When a surface Hf atom (bonded to 6 O, and to Cl of the adsorbate; 1.8 Å below the adsorbate-free surface's top heavy atom; one of 3 alike) beside reacted ZrCl4 (split into Cl3Zr (on Hf and O) and Cl (on Hf)) on hydroxylated monoclinic HfO₂(-111) surface (2.3 terminal OH/nm², 2.3 bridging OH/nm²) (coverage = 0.76/nm2) is calculated with HSE06 ΔSCF on r2SCAN+rVV10 geometries (remark: its lab check passed, but had no case like this; its calibration, in a metal, may not carry over; other products may be lower; less sure for a transition metal in a compound), the core-level Hf 4f7/2 binding energy (from the vacuum level of the adsorbate-free surface, calibrated to one measured line) is 21.41 eV.